Simulation summary

r2SCAN+rVV10 predicts that monoclinic (P21/c) ZrO₂ with Y on 6.25% and Ti on 3.12% of cation sites and compensating vacancies on 1.56% of O sites (relaxed lattice parameters and positions (zero stress), one Zr₂₉Y₂TiO₆₃ SQS, no configurational averaging) has a mean atomic charge of Y from Bader analysis of 2.24 e, a mean atomic charge of Zr from Bader analysis of 2.68 e, a mean atomic charge of Ti from Bader analysis of 2.31 e and a mean atomic charge of O from Bader analysis of -1.34 e. r2SCAN on HSE06 geometries gives a substitutional sulfur atom in Si (charge +1, spin 1/2, about C3v symmetry, nucleus: Si with 4 Si at 2.35 to 2.37 Å, 3.77 Å from the atom with the most spin, mean of 6 alike) a local spin population from Voronoi analysis of 0.010 electrons. r2SCAN+rVV10 gives the reaction O-H* + MoCp2H2 → O-MoH2(C5H5)* + CpH (MoCp2H2 = bis(cyclopentadienyl)dihydridomolybdenum) on methylated amorphous SiO₂ as a model for SiOCH, with 2.8 Si–CH₃ nm⁻² and 1.4 OH nm⁻² (1.45 nm² supercell) (remark: one patch of a glass that a learned potential made; the slab may have a lower form) a zero-point energy correction to the transition-state energy relative to the separated reactants of 0.02 eV. DFT (PBEsol) predicts that Nb at the [1-10] Σ11 (113) symmetric tilt grain boundary in bcc Mo (A = 0.99 nm² per solute) (remark: only its sign in r2SCAN was checked against measurements) has a change in Griffith work of interfacial separation per solute atom (Rice-Wang, negative if embrittling), solute kept at the site where cleavage finds it of 0.42 eV.